First-principles data

Q: What does DFT (PBEsol) give for PdPt3Hg4 (110) (P4/mmm, no. 123)?
A: The specific surface energy is 1.09 J m-2.

Task: estimate the r2SCAN meta-GGA result for TlCdB5O10 (100) (P21/c, no. 14).
Answer: specific surface energy 0.89 J m-2

Task: estimate the r²SCAN+rVV10 result for Cs2PdBi2 (110) (Cmce, no. 64) (remark: perhaps lowered by a distortion).
Answer: specific surface energy 0.32 J m-2

Task: estimate the r2SCAN meta-GGA result for SrCa3Lu8O16 (001) (P-4m2, no. 115).
Answer: specific surface energy 1.18 J m-2

Q: What does r²SCAN+rVV10 give for Ca2MgTe3 (21-30) (P63/mmc, no. 194)?
A: The specific surface energy is 0.66 J m-2.

Q: What does r2SCAN meta-GGA give for Co2SiP (510) (C2/m, no. 12) (NM calculation)?
A: The specific surface energy is 1.65 J m-2.

Task: estimate the r²SCAN+rVV10 result for Tl6Ti2O7 (10-10) (R-3, no. 148).
Answer: specific surface energy 0.42 J m-2

Task: estimate the r²SCAN+rVV10 result for Pb2TiS4 (201) (Pbam, no. 55).
Answer: specific surface energy 0.40 J m-2

Q: What does r2SCAN meta-GGA give for NaHf3N4 (0001) (P63/mmc, no. 194)?
A: The specific surface energy is 1.10 J m-2.

Q: What does r²SCAN+rVV10 give for CsRbPdGe2 (110) (C2, no. 5)?
A: The specific surface energy is 0.34 J m-2.

Q: What does r²SCAN+rVV10 give for K3BiS3 (110) (P213, no. 198)?
A: The specific surface energy is 0.36 J m-2.

Task: estimate the r2SCAN meta-GGA result for the (11-20) surface of CuTiS2 (R3m).
Answer: specific surface energy 0.57 J m-2

Task: estimate the r2SCAN meta-GGA result for the (100) surface of Ga5Al4SbAs6P2 (Imm2).
Answer: specific surface energy 0.75 J m-2

Q: What does r2SCAN meta-GGA give for Cs2K (110) (P42/mnm, no. 136)?
A: The specific surface energy is 0.08 J m-2.

Q: What does r²SCAN+rVV10 give for AgMgCdAlTe4 (110) (I-4, no. 82)?
A: The specific surface energy is 0.65 J m-2.

Q: What does r2SCAN meta-GGA give for ZrAs2O7 (101) (P-1, no. 2)?
A: The specific surface energy is 0.56 J m-2.

Q: What does r2SCAN meta-GGA give for the (110) surface of Na3Li2NbO4(O2) (C2/c, no. 15)?
A: The specific surface energy is 0.59 J m-2.

Task: estimate the r2SCAN meta-GGA result for Sn2(AsO4)(PO4)(OH)2·2H2O (1-12) (P1, no. 1).
Answer: specific surface energy 0.64 J m-2

Task: estimate the r²SCAN+rVV10 result for the (01-18) surface of ZnAlAsS (R3m).
Answer: specific surface energy 0.84 J m-2

Q: What does r2SCAN meta-GGA give for UNi2Zn3 (010) (Imm2, no. 44)?
A: The specific surface energy is 1.35 J m-2.

Task: estimate the r2SCAN meta-GGA result for YbGeF6 (01-15) (R-3, no. 148).
Answer: specific surface energy 0.01 J m-2

Q: What does r2SCAN meta-GGA give for TiTaMo (105) (I4mm, no. 107)?
A: The specific surface energy is 2.46 J m-2.

Task: estimate the r2SCAN meta-GGA result for Li4YbMg4 (210) (I4/mmm, no. 139).
Answer: specific surface energy 0.68 J m-2

Q: What does r2SCAN meta-GGA give for Mg10Ni3O16 (001) (Pmmn, no. 59) (NM calculation)?
A: The specific surface energy is 1.11 J m-2.

Q: What does r²SCAN+rVV10 give for HgIn4As4Se (0001) (R3m, no. 160)?
A: The specific surface energy is 0.66 J m-2.

Task: estimate the r2SCAN meta-GGA result for Mo2GaB2 (001) (Pmmn, no. 59).
Answer: specific surface energy 1.39 J m-2

Task: estimate the r2SCAN meta-GGA result for the (221) surface of Zr5AgIn2 (Cmmm).
Answer: specific surface energy 1.46 J m-2

Task: estimate the r²SCAN+rVV10 result for Cu3BSe3 (111) (Pnma, no. 62).
Answer: specific surface energy 0.49 J m-2

Task: estimate the r²SCAN+rVV10 result for CsHf2Ge2S2 (001) (I4/mmm, no. 139).
Answer: specific surface energy 0.20 J m-2

Task: estimate the r2SCAN meta-GGA result for ScPd7 (331) (Fm-3m, no. 225).
Answer: specific surface energy 1.75 J m-2

Q: What does r2SCAN meta-GGA give for SrZn5 (10-10) (P6/mmm, no. 191)?
A: The specific surface energy is 0.91 J m-2.

Q: What does r2SCAN meta-GGA give for KAg3Ru2(SO4)6 (011) (P-1, no. 2) (remark: may be polar)?
A: The specific surface energy is 0.26 J m-2.